At the ωB97M-V/SMD//B3LYP-D4 level, aqueous-phase silicon–oxygen bond cleavage by HF in hydrogen silsesquioxane modeled as the SiH(OSiH3)2–OSiH3 cluster (3 additional explicit water molecules, 1 M etchant, associative mechanism) (remark: this method missed its lab check) shows a gas-phase electronic part of the Gibbs energy barrier at 25 °C of 13.3 kJ/mol, a continuum solvation part of the Gibbs energy barrier at 25 °C of -20.1 kJ/mol, a zero-point part of the Gibbs energy barrier at 25 °C of 7.3 kJ/mol, a thermal enthalpy part of the Gibbs energy barrier at 25 °C of -2.9 kJ/mol and an entropic (-TΔS) part of the Gibbs energy barrier at 25 °C of 62.4 kJ/mol.
According to ωB97M-V/SMD//B3LYP-D4, the aqueous cleavage of the Ge-Sn bond of GeH3-SnH3 (a cluster model of GeSn) by water (3 further explicit waters, in pure water, direct path with no adduct) (remark: this method missed its lab check) has a gas-phase electronic part of the Gibbs energy barrier at 25 °C of 137.7 kJ/mol, a continuum solvation part of the Gibbs energy barrier at 25 °C of -18.3 kJ/mol, a zero-point part of the Gibbs energy barrier at 25 °C of -13.4 kJ/mol, a thermal enthalpy part of the Gibbs energy barrier at 25 °C of 2.4 kJ/mol and an entropic (-TΔS) part of the Gibbs energy barrier at 25 °C of 32.2 kJ/mol.
According to ωB97M-V/SMD//B3LYP-D4, Si–C bond cleavage in the SiC or SiCO cluster model Si(OH)3-C(SiH3)3 by F⁻ in aqueous solution (3 additional explicit water molecules, 1 M etchant, associative mechanism) (remark: this method missed its lab check) has a gas-phase electronic part of the Gibbs energy barrier at 25 °C of -92.1 kJ/mol, a continuum solvation part of the Gibbs energy barrier at 25 °C of 105.3 kJ/mol, a zero-point part of the Gibbs energy barrier at 25 °C of 8.5 kJ/mol, a thermal enthalpy part of the Gibbs energy barrier at 25 °C of -1.9 kJ/mol and an entropic (-TΔS) part of the Gibbs energy barrier at 25 °C of 57.2 kJ/mol.
According to ωB97M-V/SMD//B3LYP-D4, OH⁻ attack on SiH2F-H in water leading to Si–H cleavage (3 additional explicit water molecules, 1 M etchant, associative mechanism) (remark: this method missed its lab check) has a gas-phase electronic part of the Gibbs energy barrier at 25 °C of 52.5 kJ/mol, a continuum solvation part of the Gibbs energy barrier at 25 °C of 15.5 kJ/mol, a zero-point part of the Gibbs energy barrier at 25 °C of -12.6 kJ/mol, a thermal enthalpy part of the Gibbs energy barrier at 25 °C of -3.2 kJ/mol and an entropic (-TΔS) part of the Gibbs energy barrier at 25 °C of 6.9 kJ/mol.
According to ωB97M-V/SMD//B3LYP-D4, Cl2-induced Ge–Ge bond oxidation in a GeH2(GeH3)-GeH3 cluster modeling elemental Ge under aqueous conditions (+3 explicit H2O, 1 M etchant, 1-step oxidation) (remark: this method missed its lab check; ωB97M-V's barriers for Ge and SiGe are far above those from measured etch rates) has a gas-phase electronic part of the Gibbs energy barrier at 25 °C of 103.0 kJ/mol, a continuum solvation part of the Gibbs energy barrier at 25 °C of -54.9 kJ/mol, a zero-point part of the Gibbs energy barrier at 25 °C of 4.0 kJ/mol, a thermal enthalpy part of the Gibbs energy barrier at 25 °C of 3.1 kJ/mol and an entropic (-TΔS) part of the Gibbs energy barrier at 25 °C of 48.4 kJ/mol.
At the ωB97M-V/SMD//B3LYP-D4 level, the aqueous oxidation of the Si-H bond of Si(AsH2)(SiH3)(OH)-H (a cluster model of silicon with arsenic) by peracetic acid (+3 explicit H2O, 1 M etchant, 1-step oxidation) (remark: this method missed its lab check) shows a gas-phase electronic part of the Gibbs energy barrier at 25 °C of 83.9 kJ/mol, a continuum solvation part of the Gibbs energy barrier at 25 °C of -25.5 kJ/mol, a zero-point part of the Gibbs energy barrier at 25 °C of 2.5 kJ/mol, a thermal enthalpy part of the Gibbs energy barrier at 25 °C of -1.1 kJ/mol and an entropic (-TΔS) part of the Gibbs energy barrier at 25 °C of 56.3 kJ/mol.
According to ωB97M-V/SMD//B3LYP-D4, OH⁻-induced rupture of the Si–O linkage of Si(OCH3)2(CH2CH2CH3)-OCH3 in aqueous medium (3 additional explicit water molecules, 1 M etchant, associative mechanism) (remark: this method missed its lab check) has a gas-phase electronic part of the Gibbs energy barrier at 25 °C of -33.3 kJ/mol, a continuum solvation part of the Gibbs energy barrier at 25 °C of 38.3 kJ/mol, a zero-point part of the Gibbs energy barrier at 25 °C of 12.7 kJ/mol, a thermal enthalpy part of the Gibbs energy barrier at 25 °C of -4.5 kJ/mol and an entropic (-TΔS) part of the Gibbs energy barrier at 25 °C of 65.3 kJ/mol.
At the ωB97M-V/SMD//B3LYP-D4 level, wet-chemical Si-Si bond oxidation by aqueous peracetic acid in a Si(OH)2F-SiH3 cluster representing silicon (stepwise oxidative pathway, 1 M etchant, 3 added explicit waters) (remark: this method missed its lab check) shows a gas-phase electronic part of the Gibbs energy barrier at 25 °C of -4.2 kJ/mol, a continuum solvation part of the Gibbs energy barrier at 25 °C of 4.2 kJ/mol, a zero-point part of the Gibbs energy barrier at 25 °C of 7.5 kJ/mol, a thermal enthalpy part of the Gibbs energy barrier at 25 °C of -3.9 kJ/mol and an entropic (-TΔS) part of the Gibbs energy barrier at 25 °C of 61.2 kJ/mol.
At the ωB97M-V/SMD//B3LYP-D4 level, the aqueous-phase H3PO4 attack that cleaves the Hf–O bond of the Hf-silicate model cluster HfF3-OSi(OH)3 (plus 3 explicit H2O, etchant conc. 1 M, route beginning with attachment of the incoming group to the metal) (remark: this method missed its lab check; rough, as its top isn't a saddle; the metal has fewer neighbors than in many solids, so may react far more easily than its film; the metal may hold too few waters; ωB97M-V's barriers on metals are below measured ones; forms with a further bridge, which can be much lower, were left out) shows a gas-phase electronic part of the Gibbs energy barrier at 25 °C of 40.0 kJ/mol, a continuum solvation part of the Gibbs energy barrier at 25 °C of 20.7 kJ/mol, a zero-point part of the Gibbs energy barrier at 25 °C of 2.7 kJ/mol, a thermal enthalpy part of the Gibbs energy barrier at 25 °C of -1.9 kJ/mol and an entropic (-TΔS) part of the Gibbs energy barrier at 25 °C of 3.2 kJ/mol.
At the ωB97M-V/SMD//B3LYP-D4 level, the aqueous cleavage of the Si-N bond of Si(NH2)2F-NHSiH3 (a cluster model of silicon nitride) by HF with HCl (3 further explicit waters, etchant at 1 mol/L, its parts already together, associative path) (remark: this method missed its lab check; probably overstates the barrier, as another protonated group would leave first; ωB97M-V's Si-N barriers are far below those from measured etch rates) shows a gas-phase electronic part of the Gibbs energy barrier at 25 °C of 20.1 kJ/mol, a continuum solvation part of the Gibbs energy barrier at 25 °C of 23.6 kJ/mol, a zero-point part of the Gibbs energy barrier at 25 °C of -9.3 kJ/mol, a thermal enthalpy part of the Gibbs energy barrier at 25 °C of 1.5 kJ/mol and an entropic (-TΔS) part of the Gibbs energy barrier at 25 °C of -4.2 kJ/mol.
According to ωB97M-V/SMD//B3LYP-D4, the SiH2(SiH3)-SiH3 + HO2⁻ reaction in water (Si–Si bond oxidation, silicon cluster model) (stepwise oxidative pathway, 1 M etchant, 3 added explicit waters) (remark: this method missed its lab check) has a gas-phase electronic part of the Gibbs energy barrier at 25 °C of -80.5 kJ/mol, a continuum solvation part of the Gibbs energy barrier at 25 °C of 76.9 kJ/mol, a zero-point part of the Gibbs energy barrier at 25 °C of 3.9 kJ/mol, a thermal enthalpy part of the Gibbs energy barrier at 25 °C of 1.5 kJ/mol and an entropic (-TΔS) part of the Gibbs energy barrier at 25 °C of 47.0 kJ/mol.
At the ωB97M-V/SMD//B3LYP-D4 level, aqueous Ti-O scission with Cl⁻ as the etching species (Ti(OH)3-OTi(OH)3 cluster for TiO2) (plus 3 explicit H2O, etchant conc. 1 M, route beginning with attachment of the incoming group to the metal) (remark: this method missed its lab check; the metal has fewer neighbors than in many solids, so may react far more easily than its film; the metal may hold too few waters; ωB97M-V's barriers on metals are below measured ones; forms with a further bridge, which can be much lower, were left out) shows a gas-phase electronic part of the Gibbs energy barrier at 25 °C of 73.4 kJ/mol, a continuum solvation part of the Gibbs energy barrier at 25 °C of -19.1 kJ/mol, a zero-point part of the Gibbs energy barrier at 25 °C of 0.4 kJ/mol, a thermal enthalpy part of the Gibbs energy barrier at 25 °C of -1.1 kJ/mol and an entropic (-TΔS) part of the Gibbs energy barrier at 25 °C of 3.1 kJ/mol.
According to ωB97M-V/SMD//B3LYP-D4, the Si-Si bond-breaking attack of OH⁻(aq) on the Si(OH)3-SiH3 cluster model of silicon (1 further explicit water, etchant at 1 mol/L, associative path) (remark: this method missed its lab check; with so few waters the separated reactants lie too high, so the etchant seems too reactive) has a gas-phase electronic part of the Gibbs energy barrier at 25 °C of 16.3 kJ/mol, a continuum solvation part of the Gibbs energy barrier at 25 °C of 25.9 kJ/mol, a zero-point part of the Gibbs energy barrier at 25 °C of -1.4 kJ/mol, a thermal enthalpy part of the Gibbs energy barrier at 25 °C of -3.4 kJ/mol and an entropic (-TΔS) part of the Gibbs energy barrier at 25 °C of 8.5 kJ/mol.
According to ωB97M-V/SMD//B3LYP-D4, H2PO4⁻-mediated Si–O bond scission in the SiO2 model cluster Si(OH)F2-OSiH3 in water (3 additional explicit water molecules, 1 M etchant, associative mechanism) (remark: this method missed its lab check) has a gas-phase electronic part of the Gibbs energy barrier at 25 °C of 11.5 kJ/mol, a continuum solvation part of the Gibbs energy barrier at 25 °C of 43.7 kJ/mol, a zero-point part of the Gibbs energy barrier at 25 °C of -15.0 kJ/mol, a thermal enthalpy part of the Gibbs energy barrier at 25 °C of 0.7 kJ/mol and an entropic (-TΔS) part of the Gibbs energy barrier at 25 °C of -3.1 kJ/mol.
According to ωB97M-V/SMD//B3LYP-D4, the Si–O cleavage reaction Si(CH3)(OH)2–OSiH3 + H2O in aqueous solution (ethylenediamine-assisted, cluster model of low-k OSG) (3 additional explicit water molecules, 1 M etchant, associative mechanism) (remark: this method missed its lab check) has a gas-phase electronic part of the Gibbs energy barrier at 25 °C of -0.4 kJ/mol, a continuum solvation part of the Gibbs energy barrier at 25 °C of -10.6 kJ/mol, a zero-point part of the Gibbs energy barrier at 25 °C of 14.2 kJ/mol, a thermal enthalpy part of the Gibbs energy barrier at 25 °C of -3.4 kJ/mol and an entropic (-TΔS) part of the Gibbs energy barrier at 25 °C of 61.3 kJ/mol.
At the ωB97M-V/SMD//B3LYP-D4 level, HCl-induced splitting of GaCl2(H2O)-SbH2 (GaSb model cluster) at its Ga–Sb bond under aqueous conditions (3 additional explicit water molecules, 1 M preassociated etchant, incoming ligand binds to the metal first) (remark: this method missed its lab check; the metal has fewer neighbors than in many solids, so may react far more easily than its film; the metal may hold too few waters; ωB97M-V's barriers on metals are below measured ones) shows a gas-phase electronic part of the Gibbs energy barrier at 25 °C of 105.2 kJ/mol, a continuum solvation part of the Gibbs energy barrier at 25 °C of -23.4 kJ/mol, a zero-point part of the Gibbs energy barrier at 25 °C of -12.2 kJ/mol, a thermal enthalpy part of the Gibbs energy barrier at 25 °C of -1.4 kJ/mol and an entropic (-TΔS) part of the Gibbs energy barrier at 25 °C of 2.2 kJ/mol.
At the ωB97M-V/SMD//B3LYP-D4 level, the aqueous cleavage of the Si-O bond of Si(OH)3-OAl(OH)3⁻ (a cluster model of a silicate of Al) by HF2⁻ (3 additional explicit water molecules, 1 M etchant, associative mechanism) (remark: this method missed its lab check; continuum solvation is poor at so high a charge; the metal has fewer neighbors than in many solids, so may react far more easily than its film; the metal may hold too few waters; forms with a further bridge, which can be much lower, were left out) shows a gas-phase electronic part of the Gibbs energy barrier at 25 °C of 181.8 kJ/mol, a continuum solvation part of the Gibbs energy barrier at 25 °C of -196.8 kJ/mol, a zero-point part of the Gibbs energy barrier at 25 °C of 10.4 kJ/mol, a thermal enthalpy part of the Gibbs energy barrier at 25 °C of -7.0 kJ/mol and an entropic (-TΔS) part of the Gibbs energy barrier at 25 °C of 71.0 kJ/mol.
According to ωB97M-V/SMD//B3LYP-D4, the aqueous cleavage of the Ga-O bond of [Ga(OH)3-OSi(OH)3]⁻ (a cluster model of a silicate of Ga) by water (hydrolysis pathway, in pure water, 3 extra water molecules treated explicitly) (remark: this method missed its lab check; the metal has fewer neighbors than in many solids, so may react far more easily than its film; the metal may hold too few waters; ωB97M-V's barriers on metals are below measured ones; forms with a further bridge, which can be much lower, were left out) has a gas-phase electronic part of the Gibbs energy barrier at 25 °C of 105.4 kJ/mol, a continuum solvation part of the Gibbs energy barrier at 25 °C of -28.1 kJ/mol, a zero-point part of the Gibbs energy barrier at 25 °C of -6.1 kJ/mol, a thermal enthalpy part of the Gibbs energy barrier at 25 °C of -1.7 kJ/mol and an entropic (-TΔS) part of the Gibbs energy barrier at 25 °C of 3.2 kJ/mol.
According to ωB97M-V/SMD//B3LYP-D4, the aqueous cleavage of the Si-P bond of SiH2(OH)-PH2 (a cluster model of phosphorus-doped silicon) by F⁻ (3 further explicit waters, etchant at 1 mol/L, associative path) (remark: this method missed its lab check) has a gas-phase electronic part of the Gibbs energy barrier at 25 °C of -96.3 kJ/mol, a continuum solvation part of the Gibbs energy barrier at 25 °C of 77.3 kJ/mol, a zero-point part of the Gibbs energy barrier at 25 °C of 8.4 kJ/mol, a thermal enthalpy part of the Gibbs energy barrier at 25 °C of -2.2 kJ/mol and an entropic (-TΔS) part of the Gibbs energy barrier at 25 °C of 54.2 kJ/mol.
At the ωB97M-V/SMD//B3LYP-D4 level, the aqueous oxidation of the Si-Si bond of SiH2(SiH3)-SiH3 (a cluster model of silicon) by H2O2 with H3O⁺ (3 more explicit waters, c(etchant) = 1 mol/L, etchant preassembled, oxidation in one step) (remark: this method missed its lab check; probably too high, as this functional overestimates saddles with a long O-O bond) shows a gas-phase electronic part of the Gibbs energy barrier at 25 °C of 56.8 kJ/mol, a continuum solvation part of the Gibbs energy barrier at 25 °C of 40.5 kJ/mol, a zero-point part of the Gibbs energy barrier at 25 °C of -4.1 kJ/mol, a thermal enthalpy part of the Gibbs energy barrier at 25 °C of 2.2 kJ/mol and an entropic (-TΔS) part of the Gibbs energy barrier at 25 °C of 44.8 kJ/mol.
At the ωB97M-V/SMD//B3LYP-D4 level, Si–Ge bond oxidation by aqueous H2O2/HF in the Si(GeH3)(OH)2-GeH3 cluster model of SiGe (microsolvated by 3 additional waters, 1 M etchant with its components preassociated, oxidation via a stepwise route) (remark: this method missed its lab check; ωB97M-V's barriers for Ge and SiGe are far above those from measured etch rates) shows a gas-phase electronic part of the Gibbs energy barrier at 25 °C of 44.2 kJ/mol, a continuum solvation part of the Gibbs energy barrier at 25 °C of -3.8 kJ/mol, a zero-point part of the Gibbs energy barrier at 25 °C of -1.4 kJ/mol, a thermal enthalpy part of the Gibbs energy barrier at 25 °C of 0.9 kJ/mol and an entropic (-TΔS) part of the Gibbs energy barrier at 25 °C of 52.2 kJ/mol.
At the ωB97M-V/SMD//B3LYP-D4 level, the NH3-promoted aqueous-phase hydrolysis of the Si-O linkage in the Si(OH)2F-OSi(OH)3 cluster representing SiO2 (3 additional explicit water molecules, 1 M etchant, associative mechanism) (remark: this method missed its lab check) shows a gas-phase electronic part of the Gibbs energy barrier at 25 °C of 17.7 kJ/mol, a continuum solvation part of the Gibbs energy barrier at 25 °C of 23.0 kJ/mol, a zero-point part of the Gibbs energy barrier at 25 °C of -8.8 kJ/mol, a thermal enthalpy part of the Gibbs energy barrier at 25 °C of -6.3 kJ/mol and an entropic (-TΔS) part of the Gibbs energy barrier at 25 °C of 16.5 kJ/mol.
According to ωB97M-V/SMD//B3LYP-D4, aqueous Si–N cleavage in a silicon nitride cluster model (ring Si(NH2)2NH(SiH2NH), site Si(NH2)2-NH, etching species HF2⁻) (3 additional explicit water molecules, 1 M etchant, associative mechanism) (remark: this method missed its lab check; ωB97M-V's Si-N barriers are far below those from measured etch rates) has a gas-phase electronic part of the Gibbs energy barrier at 25 °C of 14.2 kJ/mol, a continuum solvation part of the Gibbs energy barrier at 25 °C of -35.9 kJ/mol, a zero-point part of the Gibbs energy barrier at 25 °C of 11.2 kJ/mol, a thermal enthalpy part of the Gibbs energy barrier at 25 °C of 2.4 kJ/mol and an entropic (-TΔS) part of the Gibbs energy barrier at 25 °C of 46.3 kJ/mol.
At the ωB97M-V/SMD//B3LYP-D4 level, HCl-induced splitting of Sc(OH)F(H2O)-OSc(OH)2(H2O) (Sc2O3 model cluster) at its Sc–O bond under aqueous conditions (3 additional explicit water molecules, 1 M preassociated etchant, incoming ligand binds to the metal first) (remark: this method missed its lab check; the metal has fewer neighbors than in many solids, so may react far more easily than its film; the metal may hold too few waters; ωB97M-V's barriers on metals are below measured ones; forms with a further bridge, which can be much lower, were left out) shows a gas-phase electronic part of the Gibbs energy barrier at 25 °C of 66.5 kJ/mol, a continuum solvation part of the Gibbs energy barrier at 25 °C of -1.1 kJ/mol, a zero-point part of the Gibbs energy barrier at 25 °C of -10.1 kJ/mol, a thermal enthalpy part of the Gibbs energy barrier at 25 °C of -6.0 kJ/mol and an entropic (-TΔS) part of the Gibbs energy barrier at 25 °C of 11.8 kJ/mol.